Computed values

Crystal  Symmetry  System  Functional  Result
4H-carborundum  -  complex formed by Si-site Sc and a Si antisite on the C site, 4H polytype, charge +3, Cs symmetry, local vibrational mode: the 3rd highest of 3, mostly of atoms other than the defect's Si, in a phonon gap  r2SCAN  share of the mode's kinetic energy (on a C 1.91 Å from the defect's Si) 0.51; share of the mode's kinetic energy (on a Si 2.43 Å from the defect's Si) 0.04; share of the mode's kinetic energy (on a Si 2.39 Å from the defect's Si) 0.04; share of the mode's kinetic energy (on a Si 2.44 Å from the defect's Si) 0.04; share of the mode's kinetic energy (on a C 1.88 Å from the defect's Si) 0.02
wurtzite gallium mononitride  P63mc  Ga-site Li, charge -2, C3v symmetry, local vibrational mode: the 4th highest of 7, in a phonon gap  r2SCAN  share of the mode's kinetic energy (on the defect's Li) 0.43; share of the mode's kinetic energy (on an N 2.02 Å from the defect's Li, the highest in share of 3 such) 0.17; share of the mode's kinetic energy (on an N 2.02 Å from the defect's Li, the 2nd highest in share of 3 such) 0.10; share of the mode's kinetic energy (on an N 2.02 Å from the defect's Li, the 3rd highest in share of 3 such) 0.09; share of the mode's kinetic energy (on an N 2.03 Å from the defect's Li) 0.07; angle of the motion from the c axis (for the defect's Li) 11 degrees